Simulation summary

[PBEsol ΔSCF on HSE06 geometries] o-Hf0.5Zr0.5O2(100) on a-SiO2, Zr atom (bonded to 7 O at 2.10 to 2.35 Å; 3.8 Å from the defect's centre; 1.3 Å into the orthorhombic Hf0.5Zr0.5O2 from the interface) at an O vacancy with added N (charge +5; 1.4 Å into the amorphous SiO2 from the interface) in a stack (remark: atoms' shifts narrowly missed their lab check; one small model of the interface; the alloy is an ordered stand-in; includes a wider rearrangement of the stack; atoms move off their sites; a final state kept from drawing electrons into an empty level): Zr 3d core-level shift relative to the same atom in the defect-free structure = 1.61 eV, Zr 3d ΔBE, initial-state part (with defect minus without, same atom) = 1.73 eV, final-state component of the Zr 3d CLS vs. the same atom in the defect-free cell = -0.12 eV